{"formula": "FeGeF6", "sg": "R-3, #148", "xc": "PET-OMat-S (machine-learned potential)", "polycrystalline shear modulus in the Voigt-Reuss-Hill approximation [GPa]": 23.37, "polycrystalline Young's modulus (Hill) [GPa]": 52.43, "elastic stiffness constant C11 [GPa]": 48.12, "elastic stiffness constant C12 [GPa]": -8.26, "elastic stiffness constant C13 [GPa]": 22.09, "elastic stiffness constant C33 [GPa]": 69.35}
{"formula": "ScInAl2N4", "sg": "P-4m2, #115", "case": "at p = 10 GPa", "xc": "DFT (r2SCAN)", "volume strain ε_V [%]": -5.061}
{"formula": "Pb4Se2STe", "sg": "Cm, #8", "case": "+2% axial strain in the [001] direction", "xc": "HISS+SOC", "mean atomic volume [A^3/atom]": 30.1}
{"formula": "Cd2Mg5O7", "sg": "R3m, #160", "xc": "DFT (r2SCAN)", "mean atomic volume [A^3/atom]": 13.0}
{"formula": "Mn2OSe", "sg": "I-42d, #122", "xc": "hybrid DFT (HSE06)", "remark": "not the ground state", "formation energy from the elements [eV/atom]": -1.38}
{"formula": "BaBi2ZrO6", "sg": "R-3", "xc": "DD-RSH-CAM", "theoretical minimum direct band gap [eV]": 5.027}
{"formula": "beta-bismuth tetratitanate", "xc": "hybrid DFT (HSE06)", "theoretical minimum direct band gap [eV]": 4.033}
{"formula": "LaCo2Ga2B", "sg": "P4/mmm, #123", "case": "shear strain of +3.38% between the [100] and [001] directions", "xc": "DFT-PBEsol", "frequency of the lowest Γ-point optical mode (negative values denote imaginary frequencies) [cm-1]": 107.0}
{"formula": "Cs2KRhCl6", "sg": "Fm-3m, #225", "xc": "DFT-PBEsol", "remark": "without LO-TO splitting", "maximum zone-center phonon frequency (no LO-TO splitting) [cm-1]": 327}
{"formula": "ZrTe2S6", "sg": "C2/m, #12", "case": "-3% equibiaxial strain in (001)", "xc": "HSE06+D3(BJ)", "theoretical minimum direct band gap [eV]": 1.140, "E_strain [meV atom⁻¹]": 11.84, "mean biaxial stress (tension positive) [GPa]": -2.930}
{"formula": "La2PtAu", "sg": "Amm2, #38", "xc": "DFT-PBEsol", "DOS within ~0.2 eV of E_F [states/eV per atom]": 0.814, "mean Fermi speed [10⁵ m/s]": 4.602, "polycrystalline shear modulus in the Voigt-Reuss-Hill approximation [GPa]": 17.56, "polycrystalline Young's modulus (Hill) [GPa]": 49.25, "directionally averaged bare plasma frequency [eV]": 4.806, "bulk resistivity × MFP, directional mean [10⁻¹⁶ Ω m²]": 11.49}
{"formula": "Lu2MoO6", "sg": "I-42m", "xc": "vdW-DF-cx", "remark": "doubtful: it includes the strain energy of another functional's geometry", "formation energy from the elements [eV/atom]": -3.15}